Calculated properties

Task: estimate the r2SCAN+U+rVV10 result for Mn(AsF6)2 (space group P-1).
Answer: energy above the hull (EAH) 0.0 meV/atom and mass density 3.91 g/cm3

Task: estimate the r²SCAN result for tricalcium divanadate (Ca3V2O8) (space group C2/m).
Answer: energy above the hull (EAH) 0.0 meV/atom, atomisation energy per atom 6.02 eV per atom and mass density 3.46 g/cm3
In the lab, Ca3V2O8 (II, trigonal, R3c) shows a density of 3.177 g/cm³ (X-ray).